DFT results

Q: What does PBE0-D3(BJ) give for the gas-phase reaction Al(CH3CH(CH3)O)(N(CH3)2)2 → AlH(N(CH3)2)2 + CH3C(CH3)O (remark: not checked against measurements)?
A: The ΔH_rxn at 298 K is 173.5 kJ/mol and the entropy of reaction at 298 K and 1 bar is 180 J/(mol K).

Q: What does r2SCAN+rVV10 give for rock salt GaN with Mg on 6.25% of the cation sites and compensating vacancies on 2.08% of the N sites (stress-free, one quasi-random Ga45Mg3N47 cell)?
A: The mean atomic charge of Ga from Bader analysis is 1.74 e, the mean atomic charge of Mg from Bader analysis is 1.72 e and the mean atomic charge of N from Bader analysis is -1.78 e.

Q: What does r2SCAN + T-matrix and Boltzmann transport give for Na substituting for Al (Na(Al)) in wurtzite AlN (#186) (1E20 defects/cc, defect charge -2, free-carrier scattering off) (remark: this method missed its lab check on dopants that give free carriers; the defect's scattering is probably a little low)?
A: The mode-averaged phonon-defect scattering rate at 2 THz with only the interatomic force constants (IFCs) perturbed is 0.51 ns⁻¹, the mode-averaged phonon-defect scattering rate at 3 THz with only the interatomic force constants (IFCs) perturbed is 3.0 ns⁻¹, the mode-averaged phonon-defect scattering rate at 4 THz with only the interatomic force constants (IFCs) perturbed is 15 ns⁻¹, the mode-averaged phonon-defect scattering rate at 6 THz with only the interatomic force constants (IFCs) perturbed is 190 ns⁻¹, the mode-averaged phonon-defect scattering rate at 8 THz with only the interatomic force constants (IFCs) perturbed is 120 ns⁻¹ and the mode-averaged phonon-defect scattering rate at 12 THz with only the interatomic force constants (IFCs) perturbed is 110 ns⁻¹.

Q: What does optB88-vdW//r2SCAN+rVV10 give for the reaction O-H* + HfCl4 → O-HfCl3* + HCl on (0001) surface of wurtzite CoO bearing 5.7 bridging OH groups per square nanometre, representing cobalt native oxide (1.40 nm² of surface per supercell) (remark: not checked against measurements; other bonds change too; this method nearly closes the oxide's gap)?
A: The ΔE_rxn (separated reactants → adsorbed products) is -2.06 eV, the reaction energy including product desorption, relative to the separated reactants is -1.65 eV and the by-product desorption energy is 0.41 eV.

Task: estimate the HISS result for interstitial O in amorphous In-Ga-Zn oxide (In:Ga:Zn = 1:3:2) (at a site where it rests at charge 0 as a peroxide ion, with O bonded to Ga at 1.87 Å, Zn at 2.13 Å, In at 2.46 Å, and O bonded to In at 2.18 Å, In at 2.26 Å) (remark: a learned potential made the glass; not checked against measurements, and a related check on crystals missed; a single hole may be bound too weakly; one site in one model).
Answer: defect correlation energy U_eff -0.91 eV

Q: What does r2SCAN+rVV10 give for a freestanding (001)-oriented Hf0.5Zr0.5O2 thin film 6 cation layers thick, cut from the ferroelectric orthorhombic Pca2_1 phase (polar axis c, Hf and Zr in alternate planes, with 1 × (O replaced by NH) on each face per 26 Å² cell, faces named by its polarization as cut) (remark: not checked against measurements; the film left that phase as it relaxed, and what it became depends on the search)?
A: The layer-resolved ECoN, cation layer 1 from the positive (P+) polar surface is 5.0, the layer-resolved ECoN, cation layer 2 from the positive (P+) polar surface is 6.4, the layer-resolved ECoN, cation layer 3 from the positive (P+) polar surface is 6.6, the layer-resolved ECoN, cation layer 4 from the positive (P+) polar surface is 6.6, the layer-resolved ECoN, cation layer 5 from the positive (P+) polar surface is 6.4 and the layer-resolved ECoN, cation layer 6 from the positive (P+) polar surface is 5.0.

Task: estimate the HSE06 ΔSCF on r2SCAN+rVV10 geometries result for an N atom (bonded to H and 2 C, and to Hf of the surface; donating an H bond to O) of intact adsorbed HNMe2 on hydroxylated m-HfO2(-111) with terminal and bridging OH coverages of 2.3 and 2.3 nm⁻² (coverage 0.76 × 10¹⁴ cm⁻²) (remark: its lab check passed, but had no case like this).
Answer: EB(N 1s) (adsorbate-free surface E_vac = 0, calibrated to one experimental line) 404.65 eV

Q: What does B2GP-PLYP-D3(BJ)//ωB97X-D3(BJ) give for the gas-phase dissociation SiMe(CF3) → SiMe + CF3 (remark: not checked against measurements)?
A: The BDE at 0 K is 3.05 eV.

Task: estimate the r2SCAN+rVV10 result for bare α-quartz SiO2(0001), closed by siloxane bridges (remark: this level lies at the slab's back; a thin slab's edges, which may be those of its other face).
Answer: VBM vs. vacuum -8.74 eV

Q: What does optB88-vdW//rev-vdW-DF2 give for the reaction C6H6* → CHCHCHCHCHCH* on Ni(111) (remark: not checked against measurements)?
A: The energy of reaction with all species adsorbed separately is 0.98 eV.

Q: What does ωB97M-V//ωB97X-D3(BJ) give for the gas-phase ion-pair formation e⁻ + BMe2(NMe2) → BMe(NMe2)⁺ + CH3⁻ + e⁻ (remark: not checked against measurements)?
A: The Eth (thermochemical, 0 K) is 9.89 eV.

Task: estimate the PBEsol ΔSCF on r2SCAN+rVV10 geometries result for a surface Co atom (bonded to 9 Co, and to F of the adsorbate; 0.1 Å above the adsorbate-free surface's top heavy atom; one of 5 alike) beside the adsorbed product of the step MoF6 → MoF5* + F* on uncovered (0001) face of cobalt (coverage 1.19 × 10¹⁴ cm⁻²) (remark: its lab check passed, but had no case like this; the product may have lower forms; about the mean of a spin-split line).
Answer: ΔEB(Co 2p3/2) relative to the substrate line -0.12 eV

Q: What does r2SCAN meta-GGA give for tetragonal (P42/nmc) ZrO2 doped with 9.38 at.% Ti (cation basis) (σ = 0, single SQS configuration, Zr29Ti3O64) (remark: the same calculation in r2SCAN+rVV10 missed its lab check)?
A: The relative energy with respect to the ferroelectric Pca2_1 phase is 10.6 meV per formula unit.

Task: estimate the r2SCAN-D4//ωB97X-D3(BJ) result for the gas-phase ion-pair formation e⁻ + GaMe3(OH2) → GaMe3⁻ + H2O⁺ + e⁻ (remark: not checked against measurements).
Answer: Eth (thermochemical, 0 K) 12.82 eV

Task: estimate the LAK on r2SCAN geometries result for a Zn atom (neighbours O at 1.97, 1.99 and 1.99 Å; H at 1.86 Å; nearest metal Ga at 2.57 Å; 1.86 Å from the defect) at an O vacancy holding one H (charge 0; as H on metal; the missing O was bonded to 2 In and 2 Zn; nearest metals Zn at 1.9 Å, In at 2.1 Å, In at 2.3 Å, Zn at 2.4 Å and Ga at 2.7 Å) in amorphous mixed oxide of indium, gallium and zinc in the atomic proportions 2:1:2 (remark: not checked against measurements; a learned potential made the glass; it may ionize in a larger cell; the isotropic part lacks core polarization; this form is never the stable one in HSE06).
Answer: isotropic HFCC of ⁶⁷Zn 21.1 MHz, smallest-magnitude principal component of the zinc-67 hyperfine interaction 10.1 MHz, intermediate-magnitude principal value of the ⁶⁷Zn hyperfine tensor 17.0 MHz and ⁶⁷Zn hyperfine principal value (largest in magnitude) 36.2 MHz

Task: estimate the DD-PBE0 on r2SCAN geometries result for a single Li impurity atom in low-density glassy SiO2 (EF at midgap) (remark: not checked against measurements; the glass is a bond-switching model).
Answer: q of the most stable charge state 1 e

Q: What does r2SCAN+rVV10 give for the reaction [C5H7O2]* + TiCl4 → Cl* + [C5H7O2]TiCl3* at a full inhibitor layer of acetylacetone (enol) (bound by Hacac → C5H7O2* + ½ H2; 3.4 per nm²) on bare TiN(100) slab (1.78 nm² of surface per supercell) (remark: not checked against measurements; in the adsorbed product the ligand only bridges to the surface; other bonds change too)?
A: The ΔE_rxn (separated reactants → adsorbed products) is -0.76 eV.

Task: estimate the r2SCAN+rVV10//rev-vdW-DF2 result for MoF6 adsorbed on the Mo(110) surface precovered with 10.7 × 10^14 NH/cm² (slab area 1.12 × 10⁻¹⁴ cm² per cell) (remark: the same calculation in rev-vdW-DF2 missed its lab check on clean surfaces).
Answer: Ead (negative = bound) -3.19 eV and adsorption energy relative to that on the clean surface (positive = destabilized) 0.19 eV

Task: estimate the RPBE//rev-vdW-DF2 result for cyclo[CH2CH2CHCHCH2CHCHCH]* + * → cyclo[CH2CHCHCH2CHCHCHCH]* + H* over Cu(111).
Answer: activation energy (Ea) relative to the adsorbed reactant state 1.40 eV

Task: estimate the ωB97M-V//ωB97X-D3(BJ) result for the gas-phase dissociative electron attachment e⁻ + Pd(acac) → Pd + acac⁻ (acac: acetylacetonato) (remark: not checked against measurements).
Answer: Eth (thermochemical, 0 K) -0.33 eV

Q: What does r2SCAN meta-GGA give for an O atom (bonded to 2 In and 2 Zn; 3.28 Å from the defect) at an O vacancy (charge 0; the missing O was bonded to 1 In and 3 Zn; nearest metals Zn at 1.6 Å, Zn at 1.8 Å, In at 1.9 Å, Zn at 3.1 Å and Zn at 3.2 Å) in amorphous In-Zn oxide (In:Zn = 1:3) (remark: not checked against measurements; a learned potential made the glass; it may ionize in a larger cell; with the core hole its sign may differ)?
A: The initial-state O 1s core-level shift (CLS) from the mean O binding energy in the defect-free film is -0.29 eV and the initial-state O 1s core-level binding energy shift relative to the same atom in the defect-free structure is -0.21 eV.

Q: What does ωB97M-V/C-PCM//B3LYP-D4 give for aqueous-phase silicon–nitrogen bond scission by two HF in silicon nitride modeled as the Si(NH2)2(OH)-NHSiH3 cluster (extra explicit H2O: 3, etchant: 1 mol/L, preassociated, mechanism: associative) (remark: this method missed its lab check; in ωB97M-V/SMD it lies below a neighboring minimum, so is no barrier from that side)?
A: The Gibbs free energy of the fourth transition state (H transfer) relative to the separated reactants at 25 °C is -61.9 kJ/mol.

Task: estimate the rev-vdW-DF2 result for I substituting for one Si atom at a depth of 4.2 Å in Si-terminated RhSi(011) (MnP structure) (c > a > b cell setting) (remark: this method missed its lab check on pure metals; a whole plane shifted sideways, so it may depend on the slab's size).
Answer: energy to replace one silicon atom with iodine, referred to gaseous HI less half a molecule of H2 and to solid silicon 2.78 eV

Task: estimate the RPBE//rev-vdW-DF2 result for the dissociation of adsorbed CH3Cl into adsorbed CH3 and Cl on the Al/Ir-terminated IrAl(110) surface (remark: the reactant is unbound in this method, so this means little).
Answer: activation energy (Ea) relative to the adsorbed reactant state 0.91 eV